DFT results

Compound; Space group; Case; Theory; Remark; Result
Ta2N (ditantalum nitride); No. 162; Si_N, lowest-energy inequivalent site; RPBE on r2SCAN geometries; not checked against measurements; dissolution energy of Si with bulk Si and N2 as reference states 4.39 eV
single interstitial Ru atom in a-MoN; -; atom relaxed after insertion at the largest voids, unweighted mean over sites; RPBE on r2SCAN geometries; "not checked against measurements; a learned potential made the glass"; heat of solution relative to bulk Ru 1.03 eV
ZrO2 (amorphous); -; one H2O molecule, site of lowest insertion energy in one supercell, nearest atom of the unperturbed glass 2.34 Å from its center, tightest contact H–O 1.57 Å; rev-vdW-DF2 on r2SCAN+rVV10 geometries; "not checked against measurements; a learned potential made the glass; for the intact gas, which may also react with the glass"; solution energy (relative to the free gas, negative if bound) -0.77 eV
Nb2O5 (amorphous); -; one He atom, site of lowest insertion energy in one supercell, nearest atom of the unperturbed glass 2.65 Å from its center, tightest contact He–O 2.68 Å; r2SCAN on r2SCAN+rVV10 geometries; "not checked against measurements; a learned potential made the glass"; solution energy (relative to the free gas, negative if bound) 0.06 eV
Al3Sc (scandium trialuminide); No. 221; bound H–vacancy pair, with the vacancy on the Sc site,, H coordinated by 4 Al and 1 Sc, vacancy formation energy included, H referenced to H2 gas and removed Sc to elemental Sc; DFT-r2SCAN; not checked against measurements; "energy of solution ΔE_sol (ZPE not included) 3.05 eV; ZPE-corrected solution energy 3.04 eV"
Mo (molybdenum); No. 229; vacancy-trapped sulfur, S coordinated by 13 Mo, vacancy formation energy included, S referenced to gas-phase S2; RPBE on rescaled r2SCAN geometries; not checked against measurements; "energy of solution ΔE_sol (ZPE not included) 0.89 eV; impurity solution energy after r2SCAN zero-point correction 0.90 eV"
Ni2Si (dinickel silicide); No. 62; O_i, O incorporated from H2O with loss of H2, at its preferred site coordinated to 2 Si and 4 Ni; RPBE on rescaled r2SCAN geometries; not checked against measurements; "energy of solution ΔE_sol (ZPE not included) 2.81 eV; impurity solution energy after r2SCAN zero-point correction 2.59 eV"
NiSi; Pnma; Ga on Ni's site, rich limits set by the pure elements or spontaneous vacancies, ignoring other compounds; DFT-r2SCAN; not checked against measurements; "dissolution energy of Ga from bulk Ga (Ni-rich) 2.76 eV; dissolution energy of Ga from bulk Ga (Si-rich) 1.82 eV"
RuAl (ruthenium aluminide); No. 221; bound P–vacancy pair, with the vacancy on the Al site,, P with 8 Ru and 6 Al neighbors, incl. vacancy formation, μ_P from PH3 with H2 released, μ_Al from pure Al; RPBE on rescaled r2SCAN geometries; not checked against measurements; "energy of solution ΔE_sol (ZPE not included) 0.04 eV; impurity solution energy after r2SCAN zero-point correction -0.14 eV"
interstitial Sr in a-SiN:H with 20 at.% H; -; q = 0, average of the lowest-energy sites of the cells; DD-PBE0 on r2SCAN geometries; "not checked against measurements; the glass is a bond-switching model; the guest binds to a flaw of the glass in some cells"; solution energy relative to an isolated Sr atom -3.73 eV
single interstitial Cu atom in a-Y2O3; -; q = +2, midgap Fermi level, mean over the most stable site in each supercell; HSE06 on r2SCAN geometries; "not checked against measurements; a learned potential made the glass; the glass settled further in some cells"; solution energy relative to an isolated Cu atom -2.67 eV
hydrogenated amorphous silicon carbonitride (SiCN:H) with 21% H (modelled as Si46N32C26H28); -; one NO molecule, at one cell's lowest site, centred 2.15 Å from the nearest atom of the undisturbed glass, closest contact N to H 2.45 Å; r2SCAN+rVV10; "not checked against measurements; the glass is a bond-switching model; bonds of the glass change; the search can miss sites where the gas takes an electron or reacts; for the intact gas, which may also react with the glass"; "solution energy (relative to the free gas, negative if bound) -0.40 eV; zero-point vibrational energy (ZPVE) correction to the solution energy 0.03 eV"